Computed values

[MEAM (force field)] Mn4FeNi15 in P4/mmm: C44 = 96.19 GPa, ν (Hill average) = 0.315
[PET-OMAD-S (machine-learned potential)] BaRuZnP (barium ruthenium zinc phosphide) in P4/nmm: C44 = 6.12 GPa, ν (Hill average) = 0.321
[MACE-MPA-0+D3(BJ) (machine-learned potential)] GaSiO3 in P-31m: C44 = 32.37 GPa, ν (Hill average) = 0.305, longitudinal wave velocity of the polycrystalline aggregate = 7.457 km s⁻¹, transverse acoustic velocity v_T in polycrystalline form = 3.951 km s⁻¹, Debye temperature from elastic wave velocities = 581.0 K
[PET-OMat-S (machine-learned potential)] CsRb2Ag3As2 (cesium rubidium silver arsenide) in R-3m: C44 = 8.41 GPa, ν (Hill average) = 0.327, longitudinal wave velocity of the polycrystalline aggregate = 2.312 km s⁻¹, transverse acoustic velocity v_T in polycrystalline form = 1.171 km s⁻¹, Debye temperature from elastic wave velocities = 122.4 K